First-principles data

When La₂Zn₂Al₃ [Cmcm, No. 63] is calculated with r2SCAN meta-GGA, the formation energy per atom is -0.4 eV per atom.

We ran DFT-LDA on the (001) surface plane of calcium carbonate (CaCO₃) [P-1, No. 2] (6.2 Å thick) and found that its electron affinity (EA) is 1.4 eV.

When a (101)-oriented Rb₂OsO₄ surface [I-42m, No. 121] (5.1 Å thick) is calculated with HSE06 hybrid DFT, the computed direct band gap is 2.636 eV.

When Y₃ZrIr₈ [Cm, No. 8] is calculated with DFT (PBEsol) (remark: doubtful: the average over energy may be far from the value at the Fermi level itself, and can even change the other way), the average DOS within approximately ±0.4 eV of the Fermi level is 0.737 states/eV per atom.

When the (100) surface plane of hafnium germanate (HfGeO₄) [P-42₁m, No. 113] (9.2 Å thick) is calculated with DFT (PBEsol), the surface formation energy is 1.1 J m-2.

When the (100) surface of Co3Ni [Pmmn] (6.0 Å film) is calculated with mBEEF (remark: doubtful: it includes the strain energy of another functional's geometry), the surface formation energy is 2.0 J m-2.

When Bi₄Ta₂O₁₁ [P-1, No. 2] is calculated with MS1 (remark: doubtful: it includes the strain energy of another functional's geometry), the formation energy per atom is -1.9 eV per atom.

When VSiGe [P3₂12, No. 153] is calculated with LDA (VWN) (remark: doubtful: it includes the strain energy of another functional's geometry), the alloy formation enthalpy from the P6222 parent compounds VSi₂ and VGe₂ is 29.48 meV per atom.

When InAlSb2 [P3m1] is calculated with MACE-MPA-0 (machine-learned potential), the arithmetic mean of the Voigt and Reuss shear moduli is 20.38 GPa, the Young's modulus E in the Hill approximation is 53.00 GPa, the c11 is 71.12 GPa, the c12 is 34.31 GPa, the c13 is 24.66 GPa and the c33 is 89.06 GPa.

When Vac_Se⁰ (site 1 of 2) in MgCd₅Se₂Te₄ [P3m1, No. 156] (supercell size: 36 atoms, reference: pure elements) is calculated with HSE06 hybrid DFT (remark: doubtful: it includes the strain energy of another functional's geometry), the energy of formation is 3.3 eV.

When W_Ti (8-fold site) in Ti₅Ge₃ [P6₃/mcm, No. 193] (substitution level 1/20) is calculated with PET-MAD-S 1.6 (machine-learned potential), the substitution energy E_sub is 1.1 eV.

When Sc₂Pt₃CuSi₄ [P-4m2, No. 115] is calculated with r2SCAN+D3(BJ), the average DOS within approximately ±0.4 eV of the Fermi level is 0.425 states/eV per atom.